Formula, Method, Remark, Result
P-4m2 InGaSb2(001) [zincblende (100)] on Fm-3m LiI(100), r2SCAN+rVV10, -, W_sep 0.188 J/m^2; closest atomic contact across the interface 3.42 Å; interfacial dipole energy 0.316 eV
"Cmcm YSi(010) on P63/mmc Ti(0001), fit 2", r2SCAN+rVV10, -, W_sep 2.51 J/m^2; closest atomic contact across the interface 2.77 Å; contact potential difference Φ(film) − Φ(substrate) -2.23 eV
"TeO2 (110) (P41212) with a Li2Te (111) (Fm-3m) overlayer, lattice match 2", r2SCAN+rVV10, -, W_sep 0.481 J/m^2; closest atomic contact across the interface 1.84 Å; interfacial dipole energy -0.182 eV
CdS (110) (F-43m) with an AlSb (110) (F-43m) overlayer, r2SCAN+rVV10, -, W_sep 1.44 J/m^2; closest atomic contact across the interface 2.30 Å; interfacial dipole energy 0.00945 eV
WS2 (0001) (P63/mmc) with a RuAl2 (001) (Fddd) overlayer, r2SCAN+rVV10, -, W_sep 0.672 J/m^2; closest atomic contact across the interface 2.42 Å; interfacial dipole energy -0.0634 eV
ZrO2 (100) (Pca21) with a TaN (100) (Fm-3m) overlayer, r2SCAN+rVV10, this method failed a lab check: work of separation, W_sep 2.55 J/m^2
"P-3m1 MgBe2N2(0001) on P63mc CuI(0001)B, fit 2", r2SCAN+rVV10, -, W_sep 0.465 J/m^2; closest atomic contact across the interface 1.97 Å; interfacial dipole energy -0.927 eV
4H SiC (10-10) with a LaPd3 (111) (Pm-3m) overlayer, r2SCAN+rVV10, this method failed a lab check: work of separation, W_sep 2.85 J/m^2